Simulation summary

Pb5Hf3Ti2O15 (R3m), at 15 GPa by HSE06 hybrid DFT => volume change -8.094 %
rhombohedral BaNiSe$_2$O$_8$ (R$\bar{3}$) by r2SCAN meta-GGA => total magnetic moment per atom 0.17 μB per atom
A15 Nb3Al (Pm-3n), -1.5% uniaxial strain along [001] by rVV10 => density of states within about 0.2 eV of the Fermi energy 1.473 states/eV per atom
rhombohedral Sr$_2$RhAl (R3m) by HSE06 hybrid DFT => bulk elastic modulus 28 GPa
rhombohedral PbLaZnNbO$_6$ (R3) by r2SCAN meta-GGA => average volume per atom 13.1 Å³/atom
monoclinic K2AgMnBr6 (C2/m, No. 12), ferromagnetic configuration by HSE06 hybrid DFT => total magnetic moment per atom 0.40 μB per atom
HfAu4Hg (C2/m) by GAM => theoretical energy band gap 0.00 eV
monoclinic ordered Cd$_{0.4}$Hg$_{0.6}$Se$_{0.4}$Te$_{0.2}$S$_{0.4}$ (Pm), under 3 GPa by r²SCANh => theoretical energy band gap 0.55 eV
trigonal ordered W$_{0.5}$Mo$_{0.5}$Se$_{0.75}$Te$_{1.25}$ (P3m1), biaxially strained by -4.5% in the (0001) plane by DFT-LDA => theoretical energy band gap 0.35 eV
IrCo2Ni2 (P4/n) by DFT-LDA => theoretical energy band gap 0.00 eV
triclinic Ag$_2$AuI$_3$Br$_2$ (P$\bar{1}$), at the lattice parameters of K$_2$AuI$_3$Br$_2$ by LC-ωPBE => theoretical minimum direct band gap 4.709 eV
chalcopyrite ZnGeP$_2$, biaxially strained by -1% in the (110) plane by HSE06 hybrid DFT => out-of-plane strain ε$_⊥$ for the (110) orientation 0.521 %
NaClF (I4/mmm) by DFT (PBEsol) => theoretical minimum direct band gap 2.129 eV
cubic TaRh (Pm$\bar{3}$m) by MGGAC => theoretical energy band gap 0.00 eV; vs lab value: TaRh (phase not stated): band gap 0 eV (a metal, no gap)
cubic AuSbAs (P2$_1$3), under 4 GPa by DFT (PBEsol) (remark: doubtful) => optical constant n at 589 nm 3.876, optical constant k at λ = 589 nm 3.909
β-O (R$\bar{3}$m) by HSE06+D3 (remark: doubtful: two programs disagree under rVV10) => average volume per atom 19.1 Å³/atom
tetragonal ordered Cd$_{0.5}$Zn$_{0.5}$Te (P$\bar{4}$m2), +1% strain applied along the [110] axis by HSE06+BSE => median optical excitation energy 3.969 eV
tetragonal TaCo$_2$Al$_5$ (I4/mmm), under 3 GPa by r2SCAN meta-GGA => volume change -1.769 %
Rb2AuI3Br2 (P-1) by DFT (PBEsol) => average volume per atom 39.7 Å³/atom
hexagonal MgZrTe$_2$ (P6$_3$/mmc) by SCAN => average volume per atom 25.1 Å³/atom
cubic La$_2$Sn$_2$O$_7$ (Fd$\bar{3}$m) by DFT (PBEsol) => theoretical energy band gap 2.85 eV; vs lab value: band gap 4.3 eV (pyrochlore)
trigonal In$_3$Al$_2$BP$_6$ (P3m1) by DFT (PBEsol) => theoretical energy band gap 0.00 eV
rhombohedral Cd$_3$Be$_2$Se$_3$Te$_2$ (R3m), under 4 GPa by SevenNet-0 (machine-learned potential) => average volume per atom 20.6 Å³/atom
monoclinic ordered Mg$_{0.25}$Hg$_{0.25}$Zn$_{0.5}$S$_{0.75}$Se$_{0.25}$ (Cm) by PET-OMat-S (machine-learned potential) => average volume per atom 23.4 Å³/atom
orthorhombic RbAu$_2$PSe$_4$ (I222), biaxially strained by +0.75% in the (001) plane by r²SCAN+SOC => average volume per atom 29.9 Å³/atom
tetragonal CdPtAu$_6$ (I4/mmm) by DFT (PBEsol) => density of states within about 0.2 eV of the Fermi energy 0.318 states/eV per atom
orthorhombic Cu$_3$AsSe$_4$ (Fmm2) by r2SCAN meta-GGA => lattice parameter a 7.869 Å, unit-cell parameter b 7.870 Å, c-axis lattice parameter 11.07 Å, D$_{calc}$ 5.636 g/cm³, mean NN distance 2.393 Å; vs lab value: Cu3AsSe4 (I-42m): density 5.74 g/cm³ (298 K, pycnometric)
orthorhombic ordered PbGe$_{0.75}$Sn$_{0.25}$ (Cmm2), biaxially strained by +3% in the (100) plane by PET-OMat-S (machine-learned potential) (remark: doubtful: it relaxed to a cell whose proportions differ from the given one's by over 8%) => average volume per atom 35.5 Å³/atom
tetragonal ordered PbNb$_{0.5}$Ta$_{0.5}$O$_3$ (P4/mmm), under 8 GPa by HSE06 hybrid DFT => theoretical energy band gap 0.00 eV
tetragonal MoPt$_5$Cu$_4$ (P4/mmm) by EAM (force field) => C$_{44}$ 76.82 GPa, Poisson's ratio (Voigt–Reuss–Hill average) 0.383, speed of sound (longitudinal, polycrystalline) 3.984 km s⁻¹, v$_t$ (polycrystal) 1.737 km s⁻¹, elastic-constant Debye temperature T$_D$ 245.9 K
tetragonal NaZnBiSb (I4/mmm) by PET-OMat-S (machine-learned potential) => polycrystalline shear modulus in the Voigt-Reuss-Hill approximation 7.53 GPa, VRH-averaged elastic modulus E 20.39 GPa, C$_{11}$ 63.19 GPa, C$_{12}$ 44.12 GPa, C$_{13}$ 15.03 GPa, C$_{33}$ 14.43 GPa
orthorhombic Fe$_2$Ni$_5$Pd$_5$ (Pmm2), Pmm2 ordered phase, 38% dissimilar pairs by BEEF-vdW => density of states within about 0.4 eV of the Fermi energy 1.008 states/eV per atom, spin polarization near the Fermi level -63.55 %, largest local magnetic moment (spin contribution) 3.135 Bohr magnetons